Computed values

When the GaN/AlxGa1−xN (x = 0.25) heterojunction (substrate: AlN(0001)) is calculated with HSE06+SOC, the conduction band step from GaN to Al0.25Ga0.75N is 0.297 eV, the computed Eg(GaN) is 3.32 eV and the computed Eg(Al0.25Ga0.75N) is 3.86 eV. When the interface of GaN with Al0.25Ga0.75N is measured, the conduction band offset is 0.36 eV (in size). When the ZnS1−xTex (x = 0.75)/MgS heterojunction (substrate: ZnSe0.94Te0.06(110)) is calculated with HSE06+SOC, the conduction band step from ZnS0.25Te0.75 to MgS is -0.0161 eV, the valence band step from MgS to ZnS0.25Te0.75 is 2.58 eV, the computed Eg(ZnS0.25Te0.75) is 1.93 eV and the computed Eg(MgS) is 4.49 eV. We ran HSE06+SOC on In0.1875Ga0.8125As0.3125Sb0.6875/GaSb on InAs(001) and found that its conduction band step from In0.1875Ga0.8125As0.3125Sb0.6875 to GaSb is 0.363 eV, its valence band step from GaSb to In0.1875Ga0.8125As0.3125Sb0.6875 is -0.0927 eV, its computed Eg(In0.1875Ga0.8125As0.3125Sb0.6875) is 0.340 eV and its computed Eg(GaSb) is 0.610 eV. We ran HSE06+SOC on CdTe/Hg0.6875Zn0.125Cd0.0625Mg0.125Te on CdTe(001) and found that its conduction band step from CdTe to Hg0.6875Zn0.125Cd0.0625Mg0.125Te is -0.681 eV, its valence band step from Hg0.6875Zn0.125Cd0.0625Mg0.125Te to CdTe is -0.280 eV, its computed Eg(CdTe) is 1.27 eV and its computed Eg(Hg0.6875Zn0.125Cd0.0625Mg0.125Te) is 0.305 eV.